[TiF2(OH)3(H2O)]²⁻ dissolved in water, octahedral coordination, spin doublet by ωB97M-V/SMD//B3LYP-D4 with no outer waters -> IAO-derived charge on the titanium atom 1.36 e, average intrinsic atomic orbital (IAO) charge per F ligand -0.73 e, ⟨q_IAO⟩ of the OH ligands -0.66 e, net IAO charge on the coordinated water molecule 0.08 e, charge of the most positive hydrogen atom in the intrinsic atomic orbital basis 0.418 e, Ti spin population 0.95